Q: What does r2SCAN give for a Ga atom (bonded to 5 O; 3.81 Å from the defect) at interstitial H (charge -1; as a hydroxyl; nearest metals Ga at 2.3 Å, Zn at 2.6 Å, Ga at 2.6 Å, In at 2.8 Å and Zn at 2.9 Å) in a-InGaZnO (In:Ga:Zn = 1:4:1) (remark: such values missed their lab check; a learned potential made the glass; metals trap two of the electrons, and in HSE06 such forms are almost never as stable as charge +1; includes a lasting rearrangement of the glass)?
A: The ⁷¹Ga quadrupolar coupling constant C_Q is -10.3 MHz and the quadrupolar asymmetry is 0.06.

Q: What does HSE06 give for a nearest-neighbor Al_Hf–C_O pair in HfO4Zr [Pc] (polar orthorhombic phase, Hf and Zr in alternate (001) planes, charge 0, spin 1/2, on the O site with 2 Hf and 1 Zr at a mean 2.11 Å, about C1 symmetry, nucleus: O with 1 Hf at 2.03 Å and 2 Zr at 2.04 to 2.13 Å, 3.06 Å from the atom with the most spin)?
A: The ¹⁷O hyperfine coupling (Axx + Ayy + Azz)/3 is -10.1 MHz, the electron–nuclear dipolar coupling constant T for ¹⁷O (A∥ = A_iso + 2T) is -1.95 MHz, the CQ(¹⁷O) is -0.66 MHz, the η_EFG is 0.74, the spin density integrated over the atom's Voronoi cell is 0.016 electrons and the atomic s spin population ρs (PAW sphere) is 0.001 electrons.

Q: What does HSE06 give for the Fe_Be defect in wurtzite BeO (remark: less sure for a partly filled d or f shell; a charge may not be stable; the carriers may be the host's own; the host's gap may be too narrow; this method missed its lab check)?
A: The (+1/+2) CTL above the VBM is 0.05 eV and the (+1/+2) CTL below the CBM is 9.52 eV.

Q: What does r²SCAN+rVV10 give for the band of the rock of CH3 bonded to C (the 2nd highest in wavenumber of 4 such; one mode per cell) at the reacting site before the step O-AlMe(OiPr)* + H2O → O-Al(OH)(OiPr)* + CH4 (earlier: AlMe2(OiPr) monomer binds at O-H and loses Me as CH4) on amorphous InGaZnO4 surface with 6.9 OH groups per nm² (1.2 nm² cell) (remark: such values missed their lab check in r2SCAN+rVV10; one small patch, and a learned potential made the glass)?
A: The harmonic vibrational frequency is 1132 cm-1.

Q: What does r²SCAN+SOC give for Ca2CdPt2 [Immm] (remark: not checked against measurements)?
A: The ballistic conductance per unit area across the (111) plane is 0.506 ×10¹⁵ S/m² and the ⟨G/A⟩ in the ballistic limit, averaged over all plane normals is 0.467 ×10¹⁵ S/m².

Task: estimate the r²SCAN with a full core hole result for an O atom (neighbours Ga at 1.81 Å (which has 4 O), Zn at 1.90 Å (4 O), Zn at 2.00 Å (3 O); 3.02 Å from the defect) at an O vacancy (charge 0; the missing O was bonded to 2 In, 1 Ga and 1 Zn; nearest metals Zn at 1.4 Å, In at 1.8 Å, In at 2.3 Å, Ga at 2.7 Å and Ga at 3.8 Å) in a-InGaZnO (In:Ga:Zn = 2:3:1) (1 eV broadening, energy scale calibrated to ZnO's measured peak) (remark: not checked against measurements; a learned potential made the glass).
Answer: σ_peak (O K-edge absorption, 1st of 3 peaks) 1.27 Mb, O K-edge absorption cross section at the 2nd of 3 peaks 0.46 Mb and σ_peak (O K-edge XAS, peak 3 of 3) 0.46 Mb

Q: What does r2SCAN give for V_O + H near the interface of a-HfO2 on a-Al2O3 (1.9 Å into the amorphous HfO2 from interface 1) (remark: one site in one model; not checked against measurements)?
A: The H dissociation energy to interstitial H 5.8 Å into a-HfO2, EF at the CBM of a-HfO2 is 0.17 eV.

Task: estimate the rev-vdW-DF2 result for the band of the antisymmetric N-H stretch of NH2 bonded to two Mo (one mode per cell) at the reacting site before the step NH2* → NH* + H* (earlier: NH2 is adsorbed alone) on bare Mo(110) (1.1 nm² cell).
Answer: average interatomic distance in the bonds that stretch 1.026 angstrom